Simulation summary

With PBE, we obtain for GeSi2C2Sn (P3m1) a lowest optical phonon at the zone centre (negative if imaginary) of 73.52 cm⁻¹.

Calculations on ScBSe3 (I-4m2) with PET-MAD-S 1.6 (machine-learned potential) yield a lowest optical phonon at the zone centre (negative if imaginary) of 42.26 cm⁻¹.

With SevenNet-l3i5+D3(BJ) (machine-learned potential), we obtain for ZnSn5O6 (Pm) a lowest optical phonon at the zone centre (negative if imaginary) of 46.86 cm⁻¹.

With PET-OMat-S (machine-learned potential), we obtain for W2TaC3 (P-6m2) a lowest optical phonon at the zone centre (negative if imaginary) of 124.2 cm⁻¹.

Calculations on WNb3Ta2C6 (C2/m) with PET-OMAD-S (machine-learned potential) yield a lowest optical phonon at the zone centre (negative if imaginary) of -63.52 cm⁻¹.

With PET-MAD-S 1.6 (machine-learned potential), we obtain for Mo6W (C2/m) a lowest optical phonon at the zone centre (negative if imaginary) of 95.89 cm⁻¹.

Calculations on PtNiGeSi (P21/m) with SevenNet-l3i5 (machine-learned potential) yield a lowest optical phonon at the zone centre (negative if imaginary) of 66.37 cm⁻¹.

Calculations on NiPdB (Pmn21) with SevenNet-0 (machine-learned potential) yield a lowest optical phonon at the zone centre (negative if imaginary) of 87.38 cm⁻¹.